Relaxed structures from a DFT study of B at the Σ11 (113)[1-10] symmetric tilt grain boundary in fcc Au

They can include metastable forms and reference structures, such as a clean host or a free molecule. Learned potentials proposed many of the starting structures, and made any amorphous part.

A periodic cell (Au109B), relaxed in r2SCAN with the first 15 atoms held:
110
Lattice="7.2911 4.8364 0 -7.2911 4.8364 0 0 0 27.6438" pbc="T T T"
Au -3.645 2.45 0
Au -0.729 2.45 0
Au 2.187 2.449 0
Au -2.187 7.286 0
Au 0.729 7.286 0
Au -6.562 5.073 1.371
Au -3.646 5.074 1.371
Au -0.729 5.074 1.371
Au 2.187 5.074 1.371
Au 5.104 5.074 1.371
Au -6.562 5.073 26.273
Au -3.646 5.074 26.273
Au -0.729 5.074 26.273
Au 2.187 5.074 26.273
Au 5.104 5.074 26.273
Au -2.187 2.865 2.513
Au 0.728 2.863 2.515
Au 3.644 2.864 2.513
Au -0.73 7.7 2.514
Au 2.188 7.699 2.513
Au -0.732 0.665 3.834
Au -5.103 5.502 3.834
Au -2.189 5.501 3.834
Au 0.728 5.502 3.835
Au 3.647 5.502 3.833
Au -3.646 3.285 5.027
Au -0.732 3.287 5.029
Au 2.184 3.285 5.025
Au -2.189 8.12 5.022
Au 0.732 8.122 5.024
Au 0.721 1.087 6.3
Au -3.649 5.925 6.307
Au -0.729 5.926 6.303
Au 2.193 5.92 6.302
Au 5.1 5.924 6.311
Au -5.103 3.712 7.517
Au -2.188 3.718 7.522
Au 0.723 3.713 7.518
Au 3.644 3.712 7.513
Au -0.731 8.552 7.508
Au -0.742 1.528 8.802
Au 2.171 1.507 8.781
Au -2.18 6.345 8.788
Au 0.738 6.346 8.781
Au 3.648 6.356 8.805
Au -3.647 4.129 10.003
Au -0.733 4.149 10.018
Au 2.185 4.139 9.981
Au 5.11 4.143 9.978
Au 0.716 8.981 9.98
Au -3.619 6.81 11.245
Au -2.186 1.948 11.342
Au 0.732 1.953 11.312
Au -0.719 6.809 11.315
Au 2.176 6.753 11.313
Au -5.187 4.514 12.426
Au -2.155 4.654 12.449
Au 0.753 4.542 12.467
Au 3.677 4.525 12.455
Au 6.514 4.537 12.471
Au -0.671 2.33 13.832
Au 2.443 2.318 13.832
B -3.686 5.321 13.827
Au 3.636 7.044 13.83
Au 0.625 7.15 13.831
Au -5.177 4.506 15.233
Au 0.76 4.537 15.186
Au 3.686 4.519 15.198
Au 6.526 4.534 15.187
Au -2.146 4.652 15.197
Au -2.181 1.941 16.314
Au 0.74 1.948 16.346
Au 2.183 6.745 16.346
Au -0.714 6.802 16.343
Au -3.61 6.804 16.41
Au -3.639 4.125 17.649
Au -0.73 4.143 17.631
Au 2.192 4.133 17.669
Au 5.116 4.139 17.676
Au 0.724 8.975 17.675
Au 3.654 6.35 18.848
Au -0.736 1.524 18.851
Au 2.177 1.501 18.873
Au -2.173 6.339 18.866
Au 0.744 6.341 18.873
Au -5.096 3.707 20.135
Au -2.184 3.714 20.129
Au 0.726 3.708 20.129
Au 3.648 3.706 20.136
Au -0.725 8.548 20.142
Au 0.725 1.084 21.349
Au -3.645 5.92 21.344
Au -0.725 5.921 21.347
Au 2.196 5.914 21.347
Au 5.104 5.919 21.338
Au -3.642 3.282 22.623
Au -0.729 3.283 22.62
Au 2.188 3.281 22.623
Au -2.187 8.116 22.626
Au 0.735 8.118 22.625
Au -0.731 0.663 23.812
Au -5.102 5.499 23.813
Au -2.187 5.499 23.813
Au 0.731 5.499 23.811
Au 3.649 5.5 23.812
Au -2.186 2.862 25.133
Au 0.728 2.861 25.131
Au 3.644 2.862 25.136
Au -0.728 7.698 25.131
Au 2.189 7.698 25.134

A slab (Au110B), relaxed in r2SCAN with the first 15 atoms held:
111
Lattice="7.2911 4.8364 0 -7.2911 4.8364 0 0 0 38.85" pbc="T T F"
Au -6.555 5.043 18.676
Au -3.639 5.044 18.676
Au -0.722 5.044 18.676
Au 2.194 5.044 18.676
Au 5.11 5.044 18.676
Au -0.733 2.415 20.056
Au 2.183 2.415 20.056
Au -2.192 7.251 20.056
Au 0.725 7.251 20.056
Au 3.641 7.251 20.056
Au -6.576 5.046 21.42
Au -3.66 5.047 21.42
Au -0.744 5.047 21.42
Au 2.173 5.047 21.42
Au 5.089 5.047 21.42
Au -3.703 2.491 6.434
Au -0.918 2.764 6.362
Au 2.388 2.764 6.362
Au -2.119 7.328 6.434
B 0.735 1.478 6.545
Au -5.056 4.827 6.458
Au 6.525 4.827 6.461
Au 0.735 7.329 6.527
Au 0.735 4.721 7.478
Au -2.394 4.767 7.462
Au 3.862 4.766 7.463
Au 0.735 1.771 8.756
Au -2.154 1.991 8.868
Au -0.749 6.741 8.854
Au 2.218 6.741 8.854
Au -3.668 6.828 8.868
Au -0.719 4.119 10.014
Au 2.187 4.119 10.014
Au -3.688 4.159 10.012
Au 5.157 4.159 10.012
Au 0.734 8.931 9.988
Au -0.704 1.483 11.275
Au 2.172 1.483 11.275
Au -2.196 6.333 11.286
Au 0.734 6.334 11.281
Au 3.664 6.333 11.286
Au -5.088 3.696 12.53
Au -2.168 3.7 12.526
Au 0.734 3.699 12.516
Au 3.636 3.7 12.526
Au -0.734 8.532 12.53
Au 0.734 1.067 13.745
Au -3.636 5.909 13.749
Au -0.723 5.908 13.746
Au 2.191 5.908 13.746
Au 5.104 5.909 13.749
Au -3.637 3.269 15.027
Au -0.72 3.266 15.03
Au 2.188 3.266 15.03
Au -2.186 8.106 15.027
Au 0.734 8.105 15.024
Au -0.724 0.643 16.211
Au -5.1 5.48 16.21
Au -2.183 5.481 16.215
Au 0.734 5.481 16.207
Au 3.65 5.481 16.215
Au -2.184 2.835 17.54
Au 0.733 2.833 17.544
Au 3.65 2.835 17.539
Au -0.725 7.672 17.538
Au 2.191 7.671 17.538
Au -2.199 2.842 22.573
Au 0.718 2.843 22.572
Au 3.634 2.842 22.573
Au -0.741 7.679 22.572
Au 2.176 7.679 22.572
Au -0.741 0.646 23.88
Au -5.116 5.483 23.88
Au -2.199 5.483 23.879
Au 0.717 5.484 23.878
Au 3.633 5.483 23.879
Au -3.658 3.274 25.089
Au -0.741 3.274 25.088
Au 2.175 3.274 25.088
Au -2.199 8.111 25.089
Au 0.717 8.109 25.088
Au -3.658 5.91 26.349
Au -0.741 5.91 26.349
Au 2.176 5.91 26.349
Au 5.092 5.91 26.349
Au 0.717 1.074 26.351
Au -5.116 3.696 27.573
Au -2.199 3.697 27.571
Au 0.717 3.697 27.572
Au 3.634 3.697 27.571
Au -0.74 8.533 27.573
Au -0.742 1.495 28.846
Au 2.176 1.495 28.846
Au -2.199 6.331 28.846
Au 0.717 6.33 28.846
Au 3.633 6.331 28.846
Au -3.657 4.126 30.018
Au -0.741 4.127 30.019
Au 2.175 4.127 30.019
Au 5.092 4.126 30.018
Au 0.717 8.963 30.02
Au -2.198 2.097 31.459
Au 0.717 2.096 31.454
Au -3.658 6.934 31.459
Au -0.741 6.933 31.458
Au 2.176 6.933 31.458
Au -5.115 4.742 32.385
Au -2.2 4.743 32.384
Au 0.717 4.743 32.384
Au 3.634 4.743 32.384
Au 6.55 4.742 32.385

A slab (Au110B), relaxed in r2SCAN with the first 15 atoms held:
111
Lattice="7.2911 4.8364 0 -7.2911 4.8364 0 0 0 38.85" pbc="T T F"
Au -6.555 5.043 18.676
Au -3.639 5.044 18.676
Au -0.722 5.044 18.676
Au 2.194 5.044 18.676
Au 5.11 5.044 18.676
Au -0.733 2.415 20.056
Au 2.183 2.415 20.056
Au -2.192 7.251 20.056
Au 0.725 7.251 20.056
Au 3.641 7.251 20.056
Au -6.576 5.046 21.42
Au -3.66 5.047 21.42
Au -0.744 5.047 21.42
Au 2.173 5.047 21.42
Au 5.089 5.047 21.42
Au -3.64 2.512 6.468
Au -0.724 2.512 6.469
Au 2.192 2.51 6.47
Au -2.182 7.348 6.47
Au 0.733 7.349 6.467
Au -5.1 4.701 7.404
Au -2.182 4.702 7.402
Au 0.734 4.702 7.402
Au 3.65 4.702 7.402
Au 6.566 4.702 7.402
Au -2.183 1.901 8.834
Au 0.733 1.901 8.835
Au -3.641 6.737 8.834
Au -0.723 6.738 8.835
Au 2.192 6.739 8.832
Au -3.641 4.105 10.017
Au -0.725 4.106 10.017
Au 2.192 4.106 10.017
Au 5.109 4.106 10.016
Au 0.734 8.942 10.019
Au -0.725 1.478 11.276
Au 2.192 1.478 11.276
Au -2.183 6.314 11.276
Au 0.734 6.315 11.276
Au 3.649 6.314 11.276
Au -5.099 3.691 12.528
Au -2.182 3.69 12.527
Au 0.733 3.691 12.527
Au 3.65 3.691 12.527
Au -0.726 8.527 12.528
Au 0.733 1.066 13.742
Au -3.641 5.901 13.743
Au -0.724 5.902 13.742
Au 2.192 5.902 13.743
Au 5.107 5.902 13.742
Au -3.641 3.262 15.028
Au -0.725 3.263 15.029
Au 2.191 3.263 15.027
Au -2.183 8.099 15.029
Au 0.733 8.099 15.027
Au -0.725 0.64 16.213
Au -5.1 5.476 16.212
Au -2.183 5.477 16.213
Au 0.733 5.478 16.214
Au 3.65 5.477 16.213
Au -2.183 2.836 17.538
Au 0.734 2.834 17.536
Au 3.648 2.834 17.537
Au -0.727 7.671 17.538
Au 2.191 7.672 17.535
Au -2.199 2.842 22.571
Au 0.719 2.844 22.577
Au 3.633 2.841 22.575
Au -0.741 7.677 22.569
Au 2.176 7.679 22.58
Au -0.742 0.649 23.881
Au -5.115 5.482 23.883
Au -2.201 5.485 23.885
Au 0.72 5.483 23.88
Au 3.634 5.481 23.883
Au -3.659 3.273 25.088
Au -0.75 3.275 25.079
Au 2.178 3.269 25.085
Au -2.192 8.11 25.079
Au 0.716 8.11 25.086
Au 0.71 1.075 26.347
Au -3.65 5.9 26.362
Au -0.736 5.91 26.353
Au 2.174 5.909 26.357
Au 5.086 5.913 26.359
Au -5.123 3.696 27.57
Au -2.192 3.693 27.573
Au 0.727 3.703 27.56
Au 3.634 3.677 27.559
Au -0.746 8.54 27.569
Au 3.609 6.306 28.845
Au -0.699 1.522 28.852
Au 2.19 1.474 28.866
Au 0.703 6.34 28.863
Au -2.223 6.359 28.882
Au 2.221 4.047 30.036
Au -3.647 4.124 29.996
Au 5.078 4.149 30.006
Au -0.729 4.188 30.006
Au 0.705 8.951 30.029
Au -2.151 2.105 31.351
Au 2.155 6.936 31.426
Au -0.87 6.958 31.488
Au 0.735 2.11 31.553
B 2.192 3.517 32.243
Au -5.059 4.718 32.363
Au -2.198 4.668 32.43
Au 6.59 4.761 32.388
Au 0.6 4.862 32.533
Au 3.766 4.91 32.514
Au -3.535 7.007 32.585

A slab (Au110B), relaxed in r2SCAN with the first 15 atoms held:
111
Lattice="7.2911 4.8364 0 -7.2911 4.8364 0 0 0 38.85" pbc="T T F"
Au -6.555 5.043 18.676
Au -3.639 5.044 18.676
Au -0.722 5.044 18.676
Au 2.194 5.044 18.676
Au 5.11 5.044 18.676
Au -0.733 2.415 20.056
Au 2.183 2.415 20.056
Au -2.192 7.251 20.056
Au 0.725 7.251 20.056
Au 3.641 7.251 20.056
Au -6.576 5.046 21.42
Au -3.66 5.047 21.42
Au -0.744 5.047 21.42
Au 2.173 5.047 21.42
Au 5.089 5.047 21.42
Au -0.787 2.487 6.433
Au 1.997 2.761 6.364
Au 0.799 7.324 6.433
Au -1.985 7.597 6.364
Au -3.64 2.488 6.526
Au -5.139 4.823 6.455
Au -2.142 4.823 6.45
B -3.64 6.312 6.541
Au 3.651 4.717 7.478
Au 0.519 4.764 7.46
Au 6.782 4.763 7.462
Au -3.641 6.603 8.754
Au -2.157 1.901 8.853
Au 0.762 1.989 8.868
Au 2.167 6.736 8.853
Au -0.752 6.825 8.868
Au -3.641 4.091 9.987
Au 2.197 4.116 10.014
Au 5.103 4.116 10.014
Au -0.772 4.157 10.011
Au 0.782 8.993 10.011
Au -0.711 1.494 11.285
Au 2.213 1.48 11.274
Au -2.203 6.316 11.274
Au 0.72 6.33 11.285
Au 3.65 6.331 11.28
Au -5.109 3.693 12.529
Au -2.172 3.693 12.529
Au 0.748 3.697 12.526
Au 3.65 3.697 12.515
Au -0.739 8.534 12.526
Au 0.729 1.07 13.749
Au -3.641 5.902 13.744
Au -0.72 5.907 13.749
Au 2.193 5.906 13.746
Au 5.108 5.906 13.746
Au -3.641 3.267 15.024
Au -0.721 3.267 15.026
Au 2.196 3.264 15.029
Au -2.187 8.101 15.03
Au 0.73 8.104 15.026
Au -0.724 0.643 16.215
Au -5.099 5.479 16.21
Au -2.183 5.479 16.21
Au 0.733 5.479 16.215
Au 3.65 5.479 16.207
Au -2.184 2.835 17.538
Au 0.732 2.834 17.54
Au 3.649 2.833 17.544
Au -0.725 7.671 17.54
Au 2.192 7.671 17.538
Au -2.199 2.843 22.572
Au 0.718 2.842 22.573
Au 3.634 2.843 22.572
Au -0.741 7.679 22.573
Au 2.176 7.679 22.572
Au -0.741 0.647 23.879
Au -5.115 5.483 23.88
Au -2.2 5.483 23.88
Au 0.717 5.484 23.879
Au 3.633 5.484 23.878
Au -3.658 3.273 25.088
Au -0.741 3.274 25.089
Au 2.176 3.274 25.088
Au -2.2 8.111 25.088
Au 0.717 8.111 25.089
Au 0.717 1.074 26.349
Au -0.741 5.911 26.349
Au 2.175 5.911 26.349
Au 5.092 5.911 26.349
Au -3.658 5.911 26.351
Au -5.115 3.697 27.573
Au -2.2 3.697 27.573
Au 0.717 3.697 27.571
Au 3.634 3.698 27.572
Au -0.741 8.534 27.571
Au -0.742 1.495 28.846
Au 2.175 1.496 28.846
Au -2.198 6.332 28.846
Au 0.718 6.331 28.846
Au 3.634 6.331 28.846
Au -3.657 4.128 30.019
Au -0.741 4.127 30.018
Au 2.176 4.128 30.019
Au 5.092 4.128 30.019
Au 0.717 8.963 30.018
Au -2.199 2.097 31.458
Au 0.718 2.098 31.458
Au -3.658 6.932 31.455
Au -0.742 6.934 31.458
Au 2.175 6.934 31.458
Au -5.116 4.742 32.385
Au -2.199 4.742 32.385
Au 0.716 4.744 32.384
Au 3.634 4.743 32.384
Au 6.551 4.744 32.384

A slab (Au109B), relaxed in r2SCAN with the first 15 atoms held:
110
Lattice="7.2911 4.8364 0 -7.2911 4.8364 0 0 0 38.85" pbc="T T F"
Au -6.555 5.043 18.676
Au -3.639 5.044 18.676
Au -0.722 5.044 18.676
Au 2.194 5.044 18.676
Au 5.11 5.044 18.676
Au -0.733 2.415 20.056
Au 2.183 2.415 20.056
Au -2.192 7.251 20.056
Au 0.725 7.251 20.056
Au 3.641 7.251 20.056
Au -6.576 5.046 21.42
Au -3.66 5.047 21.42
Au -0.744 5.047 21.42
Au 2.173 5.047 21.42
Au 5.089 5.047 21.42
Au -3.634 2.466 6.495
Au -0.698 2.481 6.526
Au 2.18 2.571 6.548
Au 0.721 7.318 6.526
Au -2.156 7.407 6.547
B -3.634 5.964 6.723
Au -5.116 4.672 7.441
Au -2.151 4.672 7.442
Au 0.733 4.702 7.496
Au 3.657 4.729 7.517
Au 6.582 4.702 7.495
Au -2.177 1.929 8.899
Au 0.78 1.929 8.897
Au -0.758 6.766 8.897
Au 2.2 6.766 8.899
Au -0.726 4.131 10.035
Au 2.231 4.09 10.018
Au 5.081 4.089 10.018
Au -3.635 4.178 10.014
Au 0.747 8.968 10.035
Au 2.242 1.498 11.234
Au -2.222 6.335 11.233
Au -0.696 1.495 11.31
Au 0.716 6.331 11.311
Au 3.655 6.314 11.308
Au -5.096 3.706 12.522
Au -2.176 3.706 12.522
Au 0.755 3.695 12.527
Au 3.655 3.683 12.525
Au -0.736 8.532 12.527
Au -3.637 5.899 13.73
Au 0.737 1.062 13.758
Au -0.72 5.899 13.758
Au 2.197 5.908 13.754
Au 5.111 5.908 13.754
Au -3.638 3.265 15.029
Au -0.721 3.262 15.025
Au 2.197 3.259 15.026
Au -2.182 8.095 15.026
Au 0.736 8.098 15.025
Au -0.724 0.636 16.219
Au -5.094 5.476 16.21
Au -2.184 5.476 16.21
Au 0.737 5.473 16.218
Au 3.652 5.473 16.209
Au -2.181 2.834 17.538
Au 0.735 2.833 17.538
Au 3.65 2.831 17.541
Au -0.726 7.669 17.538
Au 2.19 7.671 17.538
Au -2.199 2.843 22.57
Au 0.718 2.842 22.572
Au 3.634 2.843 22.571
Au -0.742 7.678 22.572
Au 2.175 7.679 22.571
Au -0.742 0.647 23.878
Au -5.116 5.483 23.879
Au -2.2 5.484 23.879
Au 0.717 5.483 23.878
Au 3.633 5.484 23.878
Au -3.658 3.273 25.084
Au -0.741 3.273 25.085
Au 2.176 3.273 25.087
Au -2.201 8.109 25.087
Au 0.716 8.109 25.085
Au 0.717 1.072 26.349
Au -0.742 5.909 26.349
Au 2.174 5.909 26.347
Au 5.092 5.909 26.347
Au -3.658 5.909 26.35
Au -5.116 3.694 27.569
Au -2.2 3.694 27.569
Au 0.716 3.695 27.569
Au 3.633 3.695 27.57
Au -0.742 8.531 27.569
Au -0.742 1.491 28.843
Au 2.174 1.492 28.844
Au -2.199 6.329 28.844
Au 0.717 6.328 28.843
Au 3.633 6.327 28.843
Au -3.658 4.123 30.015
Au -0.741 4.123 30.015
Au 2.175 4.124 30.016
Au 5.091 4.124 30.016
Au 0.715 8.959 30.015
Au -2.201 2.091 31.453
Au 0.716 2.093 31.456
Au -3.658 6.928 31.452
Au -0.742 6.93 31.456
Au 2.175 6.928 31.453
Au -5.118 4.738 32.378
Au -2.199 4.738 32.378
Au 0.717 4.739 32.381
Au 3.633 4.737 32.382
Au 6.549 4.739 32.381

A slab (Au109), relaxed in r2SCAN with the first 15 atoms held:
109
Lattice="7.2911 4.8364 0 -7.2911 4.8364 0 0 0 38.85" pbc="T T F"
Au -6.555 5.044 18.676
Au -3.639 5.044 18.676
Au -0.722 5.044 18.676
Au 2.194 5.044 18.676
Au 5.11 5.044 18.676
Au -0.733 2.415 20.056
Au 2.183 2.415 20.056
Au -2.192 7.251 20.056
Au 0.725 7.251 20.056
Au 3.641 7.251 20.056
Au -6.577 5.047 21.42
Au -3.66 5.047 21.42
Au -0.744 5.047 21.42
Au 2.173 5.047 21.42
Au 5.089 5.047 21.42
Au -3.642 2.536 6.52
Au -0.715 2.482 6.572
Au 0.723 7.317 6.573
Au 2.283 2.477 6.668
Au -2.27 7.315 6.663
Au -5.079 4.705 7.51
Au -2.205 4.707 7.508
Au 0.749 4.673 7.488
Au 3.651 4.733 7.479
Au 6.552 4.674 7.489
Au -2.191 1.922 8.901
Au 0.774 1.896 8.896
Au -0.767 6.733 8.896
Au 2.199 6.758 8.902
Au -0.722 4.117 10.045
Au 2.223 4.075 10.014
Au 5.076 4.076 10.013
Au -3.642 4.192 10.009
Au 0.73 8.953 10.046
Au 2.23 1.494 11.246
Au -2.223 6.331 11.245
Au -0.708 1.489 11.309
Au 0.715 6.325 11.309
Au 3.649 6.303 11.3
Au -5.096 3.697 12.518
Au -2.188 3.698 12.518
Au 0.745 3.686 12.53
Au 3.649 3.676 12.518
Au -0.738 8.523 12.53
Au -3.642 5.894 13.736
Au 2.193 5.899 13.749
Au 5.106 5.9 13.749
Au 0.732 1.053 13.758
Au -0.725 5.889 13.758
Au -3.642 3.264 15.023
Au -0.723 3.259 15.023
Au 2.194 3.258 15.024
Au -2.186 8.094 15.024
Au 0.73 8.095 15.023
Au -0.73 0.638 16.221
Au -5.099 5.475 16.214
Au -2.184 5.475 16.214
Au 0.737 5.474 16.221
Au 3.65 5.474 16.212
Au -2.184 2.835 17.533
Au 0.732 2.834 17.536
Au 3.649 2.833 17.538
Au -0.726 7.67 17.536
Au 2.191 7.672 17.533
Au -2.199 2.843 22.569
Au 0.718 2.843 22.571
Au 3.634 2.843 22.57
Au -0.741 7.68 22.571
Au 2.176 7.68 22.569
Au -0.742 0.648 23.879
Au -5.116 5.485 23.878
Au -2.199 5.485 23.879
Au 0.717 5.484 23.879
Au 3.633 5.484 23.879
Au -3.658 3.273 25.084
Au -0.742 3.273 25.084
Au 2.175 3.273 25.085
Au -2.2 8.109 25.085
Au 0.717 8.109 25.084
Au 0.717 1.072 26.348
Au -3.658 5.908 26.348
Au -0.741 5.908 26.348
Au 2.175 5.909 26.348
Au 5.091 5.909 26.348
Au -5.116 3.693 27.568
Au -2.2 3.694 27.568
Au 0.717 3.694 27.567
Au 3.633 3.694 27.567
Au -0.741 8.53 27.567
Au -0.741 1.491 28.843
Au 2.175 1.491 28.842
Au -2.2 6.328 28.842
Au 0.717 6.328 28.843
Au 3.633 6.327 28.842
Au -3.658 4.123 30.013
Au -0.741 4.123 30.013
Au 2.175 4.123 30.013
Au 5.091 4.123 30.013
Au 0.716 8.959 30.013
Au -2.2 2.093 31.454
Au 0.716 2.094 31.453
Au -3.658 6.929 31.452
Au -0.741 6.93 31.453
Au 2.175 6.93 31.454
Au -5.117 4.739 32.376
Au -2.199 4.739 32.376
Au 0.717 4.739 32.377
Au 3.633 4.738 32.377
Au 6.549 4.739 32.376

A slab (Au110B), relaxed in r2SCAN with the first 15 atoms held:
111
Lattice="7.2911 4.8364 0 -7.2911 4.8364 0 0 0 38.85" pbc="T T F"
Au -6.555 5.043 18.676
Au -3.639 5.044 18.676
Au -0.722 5.044 18.676
Au 2.194 5.044 18.676
Au 5.11 5.044 18.676
Au -0.733 2.415 20.056
Au 2.183 2.415 20.056
Au -2.192 7.251 20.056
Au 0.725 7.251 20.056
Au 3.641 7.251 20.056
Au -6.576 5.046 21.42
Au -3.66 5.047 21.42
Au -0.744 5.047 21.42
Au 2.173 5.047 21.42
Au 5.089 5.047 21.42
Au 2.076 2.646 6.328
Au -2.06 4.786 6.274
Au -2.046 7.529 6.345
Au -0.722 2.448 6.423
Au -3.584 2.496 6.49
Au 0.779 7.38 6.465
B -3.621 6.136 6.606
Au -5.078 4.731 7.3
Au 0.604 4.743 7.368
Au 3.634 4.716 7.438
Au 6.62 4.723 7.511
Au 0.747 1.974 8.849
Au -3.594 6.674 8.817
Au 2.182 6.737 8.827
Au -0.735 6.773 8.848
Au -2.17 1.912 8.858
Au -3.625 4.097 9.995
Au -0.746 4.145 9.979
Au 2.179 4.125 10.001
Au 5.088 4.092 10.021
Au 0.779 8.981 10.014
Au -0.716 1.485 11.276
Au 2.205 1.494 11.289
Au -2.179 6.303 11.287
Au 0.731 6.33 11.28
Au 3.645 6.323 11.278
Au -5.105 3.699 12.532
Au -2.174 3.689 12.514
Au 0.741 3.698 12.525
Au 3.651 3.697 12.52
Au -0.729 8.537 12.519
Au -3.636 5.901 13.746
Au 2.193 5.907 13.746
Au 5.108 5.907 13.744
Au 0.727 1.072 13.752
Au -0.716 5.907 13.752
Au -3.64 3.265 15.024
Au -0.725 3.268 15.021
Au 2.198 3.265 15.028
Au -2.181 8.101 15.025
Au 0.733 8.104 15.028
Au -0.724 0.642 16.214
Au -5.097 5.48 16.209
Au -2.182 5.476 16.212
Au 0.735 5.477 16.216
Au 3.651 5.478 16.207
Au -2.183 2.834 17.538
Au 0.732 2.834 17.537
Au 3.65 2.833 17.542
Au -0.726 7.67 17.539
Au 2.191 7.671 17.539
Au -2.199 2.842 22.572
Au 0.718 2.842 22.572
Au 3.634 2.843 22.572
Au -0.741 7.678 22.573
Au 2.176 7.679 22.572
Au -0.741 0.647 23.878
Au -5.115 5.483 23.88
Au -2.2 5.483 23.88
Au 0.717 5.484 23.879
Au 3.634 5.484 23.879
Au -3.658 3.273 25.088
Au -0.741 3.273 25.088
Au 2.176 3.274 25.088
Au -2.2 8.111 25.088
Au 0.717 8.111 25.089
Au 0.717 1.073 26.349
Au -0.742 5.91 26.349
Au 2.176 5.91 26.349
Au 5.093 5.91 26.349
Au -3.657 5.91 26.351
Au -5.115 3.696 27.573
Au -2.2 3.696 27.572
Au 0.717 3.697 27.571
Au 3.634 3.697 27.572
Au -0.741 8.533 27.572
Au -0.741 1.494 28.846
Au 2.175 1.495 28.846
Au -2.198 6.331 28.846
Au 0.718 6.331 28.845
Au 3.634 6.33 28.845
Au -3.657 4.127 30.019
Au -0.74 4.126 30.018
Au 2.176 4.127 30.018
Au 5.092 4.127 30.019
Au 0.717 8.962 30.018
Au -2.199 2.096 31.457
Au 0.718 2.097 31.459
Au -3.657 6.932 31.455
Au -0.741 6.933 31.459
Au 2.176 6.933 31.458
Au -5.116 4.742 32.384
Au -2.198 4.741 32.383
Au 0.718 4.743 32.385
Au 3.633 4.742 32.384
Au 6.552 4.743 32.384
